Calculated properties

Calculations on the (001) surface of MgPSe2S (space group C2/m) (ending in 2 Se over S) with r²SCAN+rVV10 yield a surface energy per unit area of 0.13 J m⁻².
Calculations on Sb on Se's site in BaAsSe3 (space group P21/c) (site 4e at 0.36 0.5 0.27) with r²SCAN+rVV10 with HSE06 band edges (remark: further charges may be stable) yield a transition level (2+/0) above E_v of 0.71 eV, a transition level (2+/0) below E_c of 1.70 eV, an acceptor level (0/1−) above E_v of 1.25 eV and an acceptor level (0/1−) below E_c of 1.17 eV.
With r²SCAN with HSE06 band edges, we obtain for a vacant zinc site (Va_Zn) in KZn2BO3Cl2 (space group R32) (in the growth environment that most promotes this defect) (remark: further charges may be stable) a midgap formation energy of 2.60 eV.
With r2SCAN, we obtain for the (111) CoCr3 surface (space group Pm-3n) (half a layer of Cr termination above Co) a workfunction of 3.96 eV.
Calculations on an isolated Al impurity in auricupride (AuCu3) with r2SCAN (remark: it replaces Cu) yield an enthalpy of solution at saturation of 0.09 eV and a volume change of 2.5 Å³ per solute atom.
With r2SCAN, we obtain for the (31-2) surface of alpha-AgSbS2 (space group C2/c) (ending in 3 S over S, from the bulk band edges) a VBM depth below vacuum of 5.61 eV.
With r2SCAN, we obtain for the (110) GaTi8C4 surface (space group I4/m) (Ti termination above C, Ti and Ti) a workfunction of 2.95 eV.
Calculations on the (10-10) facet of CsMgBr3 (cesium magnesium tribromide) (space group P63/mmc) (CsBr termination above 2 Br) with r²SCAN+rVV10 yield a surface energy per unit area of 0.19 J m⁻².
Calculations on a vacant selenium site (Va_Se) in Ge8Se7S (space group P-1) (crystallographic site 2i, (x, y, z) = (0.39, 0.41, 0.65)) with r²SCAN+rVV10 with HSE06 band edges (remark: further charges may be stable) yield an E_ZPL (electron capture, initial charge +2) of 0.92 eV, a relaxation energy E_rel (electron capture, initial charge +2) of 0.45 eV, an average vibrational quantum for electron capture by a centre of charge +2 of 9 meV, a lower limit on the Huang–Rhys factor for electron capture by a center of charge +2 of 47.5, a classical NMP barrier (e⁻ capture, initial charge state +2) of 0.12 eV and a peak emission energy E_em for electron capture at charge +2 (if radiative) of 0.47 eV.
With r2SCAN, we obtain for the (110) facet of TaBO4 (tantalum borate) (space group I41/amd) (2 O termination above TaB) a surface energy per unit area of 1.80 J m⁻².
Calculations on a lithium-on-magnesium substitution (Li_Mg) in Zn3Mg2SeS4 (space group I-4m2) (in the growth environment that most promotes this defect) with r²SCAN with HSE06 band edges (remark: further charges may be stable) yield an energy of formation for net charge +1 with the electron chemical potential at the VBM of 1.59 eV, an energy of formation for net charge 0 with the electron chemical potential at the VBM of 0.77 eV and an energy of formation for net charge -1 with the electron chemical potential at the VBM of 1.79 eV.
With r²SCAN+U, we obtain for the (001) NbTi3O8 surface (space group P2/m) (O termination above Ti) a workfunction of 5.34 eV.
With r2SCAN, we obtain for a random alloy of LaV0.5As0.5O4 (space group P21/c) a ⟨d_NN(V–O)⟩ of 1.71 Å and a ⟨d_NN(As–O)⟩ of 1.69 Å.
With r²SCAN+rVV10 with HSE06 band edges, we obtain for a vacant fluorine site (Va_F) in SnZrF6 (space group P2/c) (4g site at (0.11, 0.2, 0.03)) (remark: further charges may be stable) a full width at half maximum of the emission band at 300 K for hole capture at charge 0 of 0.74 eV.
Calculations on the (11-1) MgCu2SiTe3S surface (space group Cm) (half a layer of Mg termination above S, from the bulk band edges) with HSE06 yield a CBM depth below vacuum of 4.23 eV.
With r²SCAN with HSE06 band edges, we obtain for a lanthanum-on-mercury substitution (La_Hg) in ZnHgS2 (space group Pmn21) (in the growth environment that most promotes this defect) an energy of formation for net charge +1 with the electron chemical potential at the VBM of 0.15 eV, an energy of formation for net charge 0 with the electron chemical potential at the VBM of 1.64 eV and an energy of formation for net charge -1 with the electron chemical potential at the VBM of 3.79 eV.